With optB88-vdW, we obtain for WRuCo2 in P4/mmm a lowest optical phonon at the zone centre (negative if imaginary) of 117.7 cm⁻¹.